DFT results

According to BLYP, orthorhombic W<sub>4</sub>Si<sub>3</sub>Ge<sub>5</sub> (Imm2, orthorhombic) has a mean density of states in a window of roughly ±0.4 eV centred on E<sub>F</sub> of 0.217 states/eV per atom. According to r2SCAN meta-GGA, monoclinic PdPt<sub>3</sub>B<sub>2</sub> (Pm, monoclinic) has a mean density of states in a window of roughly ±0.4 eV centred on E<sub>F</sub> of 0.246 states/eV per atom, a highest zone-center phonon frequency of the computed cell of 662.9 1/cm and a mixing enthalpy with respect to Pnnm Pd<sub>2</sub>B and Pnnm Pt<sub>2</sub>B of -18.77 meV per atom. At the HSE06 hybrid DFT level, monoclinic CsBiN (C2/m, monoclinic) (remark: doubtful: it relaxed to a cell whose proportions differ from the given one's by over 8%) shows a mean density of states in a window of roughly ±0.4 eV centred on E<sub>F</sub> of 0.566 states/eV per atom. At the SCAN+rVV10 level, LiZrSe2 (P-3m1) shows a mean density of states in a window of roughly ±0.4 eV centred on E<sub>F</sub> of 0.394 states/eV per atom. At the rev-vdW-DF2 level, monoclinic WTiSiGe<sub>3</sub> (C2, monoclinic) shows a mean density of states in a window of roughly ±0.4 eV centred on E<sub>F</sub> of 0.445 states/eV per atom. At the AM05 level, monoclinic Zr<sub>3</sub>Ti<sub>6</sub>CN<sub>2</sub> (C2/m, monoclinic) shows a mean density of states in a window of roughly ±0.4 eV centred on E<sub>F</sub> of 0.718 states/eV per atom. According to r2SCAN meta-GGA, triclinic Pt<sub>10</sub>SiGe (P-1, triclinic) (remark: doubtful: the cells may differ in a second way, such as a distortion that only some of them made, so their differences needn't come from the stated change) has a mean density of states in a window of roughly ±0.4 eV centred on E<sub>F</sub> of 0.756 states/eV per atom and a highest zone-center phonon frequency of the computed cell of 416.2 1/cm. At the DFT (PBEsol) level, rhombohedral Sc<sub>2</sub>Co<sub>3</sub>Ir (R-3m, rhombohedral) shows a mean density of states in a window of roughly ±0.4 eV centred on E<sub>F</sub> of 1.225 states/eV per atom and a highest zone-center phonon frequency of the computed cell of 318.3 1/cm. At the DFT-LDA level, rock salt InAs (Fm-3m, cubic) shows a mean density of states in a window of roughly ±0.4 eV centred on E<sub>F</sub> of 0.500 states/eV per atom and a highest zone-center phonon frequency of the computed cell of 178.5 1/cm. At the DFT (PBEsol) level, tetragonal Mg<sub>6</sub>CdZnTe<sub>8</sub> (P4/mmm, tetragonal) (remark: doubtful) shows a mean density of states in a window of roughly ±0.4 eV centred on E<sub>F</sub> of 0.290 states/eV per atom. According to HSE06 hybrid DFT, orthorhombic Cs<sub>4</sub>Mg<sub>2</sub>Pb<sub>2</sub>As<sub>3</sub>P (Fmm2, orthorhombic) has a mean density of states in a window of roughly ±0.4 eV centred on E<sub>F</sub> of 0.179 states/eV per atom. At the HSE06 hybrid DFT level, hcp Al (P63/mmc) shows a mean density of states in a window of roughly ±0.4 eV centred on E<sub>F</sub> of 0.358 states/eV per atom. According to DFT-LDA, Zr3AlC2 (P63/mmc) (on the lattice of Ti3AlC2) has a mean density of states in a window of roughly ±0.4 eV centred on E<sub>F</sub> of 0.461 states/eV per atom. At the DFT (PBEsol) level, Sc2NiZn (P4/mmm) shows a mean density of states in a window of roughly ±0.4 eV centred on E<sub>F</sub> of 0.710 states/eV per atom and a highest zone-center phonon frequency of the computed cell of 251.1 1/cm. At the vdW-DF3-opt1 level, tetragonal MgZrRh (P4/nmm, tetragonal) shows a mean density of states in a window of roughly ±0.4 eV centred on E<sub>F</sub> of 0.602 states/eV per atom. According to DFT-LDA, Ag5F4Br (I4/m) has a mean density of states in a window of roughly ±0.4 eV centred on E<sub>F</sub> of 0.243 states/eV per atom. According to vdW-DF-cx, Zr2CN (P4mm) has a mean density of states in a window of roughly ±0.4 eV centred on E<sub>F</sub> of 0.263 states/eV per atom. At the r2SCAN meta-GGA level, orthorhombic Hf<sub>2</sub>NbRh<sub>6</sub>Zn<sub>3</sub> (Immm, orthorhombic) (-2.25% axial strain in the [010] direction) shows a mean density of states in a window of roughly ±0.4 eV centred on E<sub>F</sub> of 0.413 states/eV per atom, a strain energy of 2.568 meV per atom and an applied uniaxial stress (σ > 0 for tension) of -2.809 GPa. At the SCAN+rVV10 level, ZrNbAl2Ga2 (Imm2) shows a mean density of states in a window of roughly ±0.4 eV centred on E<sub>F</sub> of 0.358 states/eV per atom and a mixing enthalpy with respect to F-43m ZrNbAl<sub>4</sub> and F-43m ZrNbGa<sub>4</sub> of -49.71 meV per atom. According to r2SCAN+D3(BJ), trigonal Ta<sub>2</sub>Sn<sub>2</sub>S<sub>7</sub>Se (P3m1, trigonal) has a mean density of states in a window of roughly ±0.4 eV centred on E<sub>F</sub> of 0.302 states/eV per atom. At the DFT (PBEsol) level, tetragonal MoRh<sub>2</sub>Cu (I4/mmm, tetragonal) (remark: doubtful: it relaxed to a cell whose proportions differ from the given one's by over 8%) shows a mean density of states in a window of roughly ±0.4 eV centred on E<sub>F</sub> of 0.637 states/eV per atom and a highest zone-center phonon frequency of the computed cell of 255.5 1/cm. According to DFT-LDA, trigonal HfTi<sub>4</sub>S<sub>4</sub>Se<sub>6</sub> (P3m1, trigonal) (-2.4% axial strain in the [1-100] direction) has a mean density of states in a window of roughly ±0.4 eV centred on E<sub>F</sub> of 0.360 states/eV per atom. At the DFT (PBEsol) level, Sr4InGa5Si2 (Imm2) shows a mean density of states in a window of roughly ±0.4 eV centred on E<sub>F</sub> of 0.419 states/eV per atom, a G<sub>H</sub> of 34.10 GPa, a Hill-averaged Young's modulus of 82.74 GPa, a ν (Hill average) of 0.213, an isotropic aggregate V<sub>P</sub> of 4.406 km/s and a v<sub>t</sub> (polycrystal) of 2.660 km/s. According to r2SCAN meta-GGA, trigonal AlCd (P-3m1, trigonal) (SL with (m, n) = (4, 4)) has a mean density of states in a window of roughly ±0.4 eV centred on E<sub>F</sub> of 0.354 states/eV per atom.